DFT-PBEsol run on VGa12 (space group Im-3) finished: net spin moment = 0.04 μB/atom
DFT-PBEsol run on Fe₃AlN₄ (space group #160), +2.4% biaxial strain in the (0001) plane, other dimensions held (remark: doubtful) finished: net spin moment = 0.04 μB/atom